binary-encounter-Bethe (BEB) theory on G0W0 levels//ωB97X-D3(BJ) gives gaseous SiH3(OiPr) (name: isopropoxysilane) (remark: not checked against measurements) a total electron-impact ionization cross section at 100 eV of 14.1 Å², a total electron-impact ionization cross section at 200 eV of 11.1 Å², a total electron-impact ionization cross section at 500 eV of 6.50 Å² and a total electron-impact ionization cross section at 1000 eV of 3.93 Å².
binary-encounter-Bethe (BEB) theory on G0W0 levels//ωB97X-D3(BJ) predicts that gaseous SiH3Cl (name: chlorosilane) (remark: not checked against measurements) has a total electron-impact ionization cross section at 100 eV of 7.33 Å², a total electron-impact ionization cross section at 200 eV of 5.51 Å², a total electron-impact ionization cross section at 500 eV of 3.09 Å² and a total electron-impact ionization cross section at 1000 eV of 1.83 Å².
binary-encounter-Bethe (BEB) theory on G0W0 levels//ωB97X-D3(BJ) gives gaseous NiOCl (name: chlorooxonickel) (remark: not checked against measurements) a total electron-impact ionization cross section at 100 eV of 7.94 Å², a total electron-impact ionization cross section at 200 eV of 6.99 Å², a total electron-impact ionization cross section at 500 eV of 4.59 Å² and a total electron-impact ionization cross section at 1000 eV of 2.94 Å².
binary-encounter-Bethe (BEB) theory on G0W0 levels//ωB97X-D3(BJ) predicts that gaseous AlOF (name: fluorooxoaluminium) (remark: not checked against measurements) has a total electron-impact ionization cross section at 100 eV of 5.80 Å², a total electron-impact ionization cross section at 200 eV of 4.87 Å², a total electron-impact ionization cross section at 500 eV of 3.01 Å² and a total electron-impact ionization cross section at 1000 eV of 1.86 Å².
binary-encounter-Bethe (BEB) theory on G0W0 levels//ωB97X-D3(BJ) predicts that gaseous NiCl2(C2H4) (name: dichloro(ethylene)nickel) (remark: not checked against measurements) has a total electron-impact ionization cross section at 100 eV of 14.7 Å², a total electron-impact ionization cross section at 200 eV of 12.2 Å², a total electron-impact ionization cross section at 500 eV of 7.53 Å² and a total electron-impact ionization cross section at 1000 eV of 4.69 Å².
binary-encounter-Bethe (BEB) theory on G0W0 levels//ωB97X-D3(BJ) predicts that gaseous WOCl4(thf) (name: tetrachlorooxo(tetrahydrofuran)tungsten) (remark: not checked against measurements) has a total electron-impact ionization cross section at 100 eV of 31.3 Å², a total electron-impact ionization cross section at 200 eV of 24.8 Å², a total electron-impact ionization cross section at 500 eV of 14.6 Å² and a total electron-impact ionization cross section at 1000 eV of 8.81 Å².
binary-encounter-Bethe (BEB) theory on G0W0 levels//ωB97X-D3(BJ) gives gaseous In(SiCl3)Cl2 (name: dichloro(trichlorosilyl)indium) (remark: not checked against measurements) a total electron-impact ionization cross section at 100 eV of 22.2 Å², a total electron-impact ionization cross section at 200 eV of 17.3 Å², a total electron-impact ionization cross section at 500 eV of 10.1 Å² and a total electron-impact ionization cross section at 1000 eV of 6.11 Å².